DFT results

## CaBa4F10 [I4/m]
GGA-PBEsol results
Hill shear modulus: 26.24 GPa
E_VRH: 69.37 GPa
elastic stiffness c11: 102.4 GPa
elastic stiffness c12: 45.26 GPa
elastic stiffness c13: 46.23 GPa

## AgBC4N4 [P-43m]
r²SCAN results
Hill shear modulus: 2.58 GPa
E_VRH: 7.56 GPa
elastic stiffness c11: 38.19 GPa
elastic stiffness c12: 35.86 GPa
elastic stiffness c44: 4.35 GPa
Voigt-Reuss-Hill Poisson ratio ν_VRH: 0.466

## Hg3ZnSr4O8 [R-3m]
MACE-MPA-0+D3(BJ) (machine-learned potential) results
Hill shear modulus: 14.85 GPa
E_VRH: 41.27 GPa
elastic stiffness c11: 81.69 GPa
elastic stiffness c12: 34.01 GPa
elastic stiffness c13: 46.23 GPa
elastic stiffness c33: 190.5 GPa

## Ru3NiIr12 [Immm]
PET-OMat-S (machine-learned potential) results
Hill shear modulus: 200.6 GPa
E_VRH: 497.9 GPa
largest normal-mode wavenumber at the simulation cell's Brillouin-zone center: 213.4 cm⁻¹
mixing enthalpy with respect to I4/mmm Ir3Ni and I4/mmm Ir3Ru: 4.688 meV/atom
Voigt-Reuss-Hill Poisson ratio ν_VRH: 0.241
longitudinal sound velocity vl (polycrystalline): 5.484 km s⁻¹

## Pd3IrAs8 [R-3]
PET-MAD-S 1.6 (machine-learned potential) results
Hill shear modulus: 64.04 GPa
E_VRH: 163.7 GPa
elastic stiffness c11: 205.2 GPa
elastic stiffness c12: 76.81 GPa
elastic stiffness c13: 88.46 GPa
elastic stiffness c33: 191.0 GPa

## Ga2Rh2Sr [I4/mmm]
PET-OMat-S (machine-learned potential) results
Hill shear modulus: 39.41 GPa
E_VRH: 99.02 GPa
elastic stiffness c11: 132.7 GPa
elastic stiffness c12: 47.41 GPa
elastic stiffness c13: 41.71 GPa
elastic stiffness c33: 92.74 GPa

## CaMnNiP2 [I-4m2]
MACE-MPA-0 (machine-learned potential) results
Hill shear modulus: 60.57 GPa
E_VRH: 146.9 GPa
elastic stiffness c11: 205.4 GPa
elastic stiffness c12: 34.00 GPa
elastic stiffness c13: 59.43 GPa
elastic stiffness c33: 91.59 GPa

## Ga2MgTe4 [I-42m]
MACE-MPA-0 (machine-learned potential) results
Hill shear modulus: 13.96 GPa
E_VRH: 36.16 GPa
elastic stiffness c11: 41.73 GPa
elastic stiffness c12: 27.41 GPa
elastic stiffness c13: 21.83 GPa
elastic stiffness c33: 40.60 GPa

## SnMg6O8 [Fm-3m]
GGA-PBEsol results
Hill shear modulus: 94.89 GPa
E_VRH: 230.1 GPa
elastic stiffness c11: 229.2 GPa
elastic stiffness c12: 85.62 GPa

## NaLi2AgI4 [Aem2]
GGA-PBEsol results
Hill shear modulus: 3.45 GPa
E_VRH: 9.69 GPa
Voigt-Reuss-Hill Poisson ratio ν_VRH: 0.405
longitudinal sound velocity vl (polycrystalline): 2.354 km s⁻¹
polycrystalline transverse sound velocity: 0.942 km s⁻¹
θD from the mean sound velocity: 97.29 K

## Sr4Ba2N3H3 [C2/m]
GGA-PBEsol results
Hill shear modulus: 24.08 GPa
E_VRH: 59.89 GPa
largest normal-mode wavenumber at the simulation cell's Brillouin-zone center: 765.3 cm⁻¹
mixing enthalpy with respect to P-3m1 Ba2NH and P-3m1 Sr2NH: 2.556 meV/atom
Voigt-Reuss-Hill Poisson ratio ν_VRH: 0.243
longitudinal sound velocity vl (polycrystalline): 3.898 km s⁻¹

## AgTeCl6 [Fm-3m]
PET-MAD-S 1.6 (machine-learned potential) results
Hill shear modulus: 8.51 GPa
E_VRH: 23.51 GPa
elastic stiffness c11: 56.37 GPa
elastic stiffness c12: 21.57 GPa
elastic stiffness c44: 5.03 GPa
largest normal-mode wavenumber at the simulation cell's Brillouin-zone center: 278.9 cm⁻¹